Computed values

Ta4B3Sn (P63/mmc), neutral B vacancy (V_B) (site 2 of 2), supercell of 48 atoms
functional: r2SCAN
density of electronic states g(E) within roughly 0.4 eV on either side of the Fermi level: 0.281 states/eV per atom

W4Mo3 (C2/m), neutral W vacancy (V_W) (site 1 of 2), supercell of 28 atoms
functional: r2SCAN
density of electronic states g(E) within roughly 0.4 eV on either side of the Fermi level: 0.535 states/eV per atom

Cu2ZnGaTe4 (I-42m), Fe replacing Zn (Fe_Zn), 1 out of 4
functional: PBEsol
density of electronic states g(E) within roughly 0.4 eV on either side of the Fermi level: 0.446 states/eV per atom
spin polarization near the Fermi level: -0.39 %
total spin moment per cell: 2.764 μ_B
largest on-site spin moment: 2.817 μ_B

Al3C (R-3m), Ge replacing Al (Ge_Al) (12-fold site), 1 out of 21
functional: HSE06
density of electronic states g(E) within roughly 0.4 eV on either side of the Fermi level: 0.193 states/eV per atom